Calculated properties

rev-vdW-DF2 gives Ru(Me-amd)2(CO)2 adsorbed on Al-terminated RuAl(100) precovered with 1.9 CH3CH(CH2)CH3 per nm² (1.61 nm² cell, Me-amd: N,N'-dimethylacetamidinate) a longest intra-adsorbate C-C bond length of 1.51 Å, a longest Ru-C bond length in the adsorbate of 1.99 Å and a longest C-O bond length in the adsorbate of 1.28 Å.